formula, symmetry, system, functional, remark, result
YPt2Sn, "P6_3/mmc, no. 194", "+3% uniaxial strain along [1-100], other dimensions held", MS-PBEl, -, "near-Fermi-level density of states (DOS, window half-width ≈ 0.2 eV) 0.451 states/eV per atom"
CdMoN2, P63mc, "-1.5% uniaxial strain along [0001], other dimensions held", v2-sregTM, -, "near-Fermi-level density of states (DOS, window half-width ≈ 0.2 eV) 0.135 states/eV per atom"
CrPd2, "Cmcm, no. 63", -, PBEsol, not the ground state, "near-Fermi-level density of states (DOS, window half-width ≈ 0.2 eV) 1.319 states/eV per atom; electron spin polarization in an energy window around EF 49.75 %; maximum local spin moment 2.621 μ_B"
EuNi4Sb2, R-3m, -, HSE06, -, "near-Fermi-level density of states (DOS, window half-width ≈ 0.2 eV) 0.333 states/eV per atom; electron spin polarization in an energy window around EF -2.04 %; maximum local spin moment 6.949 μ_B"